DFT results

When ordered W0.25Mo0.75N (space group P3m1) (P3m1 order with 6% unlike pairs) is calculated with LDA, the heat of formation is -0.8 eV per atom.
When ordered Hf0.5Ti0.5Ge (space group Cmmm) (+2.25% biaxial strain in the (100) plane) is calculated with LAK, the calculated bandgap energy is 0.0 eV.
We ran LDA on Ga4TeSeS2 (space group P3m1) and found that its reciprocal of the direction-averaged inverse hole effective mass is 0.233 m_0, its Voigt–Reuss–Hill shear modulus is 19.30 GPa, its Hill-averaged Young's modulus is 48.55 GPa, its stiffness matrix element C11 is 103.2 GPa, its stiffness matrix element C12 is 28.93 GPa and its stiffness matrix element C13 is 13.51 GPa.
We ran PBEsol on AgAlO2 (space group P6_3/mmc) and found that its lowest zone-center optical phonon frequency (negative if imaginary) is 48.63 cm^-1, its one-third of the trace of the high-frequency dielectric tensor is 5.947, its directionally averaged long-wavelength refractive index is 2.438 and its extraordinary minus ordinary refractive index is -0.170.